Simulation summary

low-density a-InGaZnO4 (ρ = 4.75 g/cm³), O atom (bonded to 1 In, 1 Ga and 1 Zn; to 2 In, 1 Ga and 1 Zn without the defect; 2.92 Å from the defect) at an O vacancy holding one H (charge +1; as H on metal; the missing O was bonded to 3 In; nearest metals In at 1.9 Å, In at 2.1 Å, In at 2.1 Å, Zn at 3.2 Å and Zn at 3.4 Å) by DFT-r2SCAN (remark: not checked against measurements; a learned potential made the glass; without the cell's charged background, about 0.2 eV higher per unit of positive charge; with the core hole its sign may differ) -> O 1s BE shift (initial state only) vs. mean O BE of the defect-free film -0.30 eV, change in the atom's initial-state O 1s binding energy on introducing the defect -0.53 eV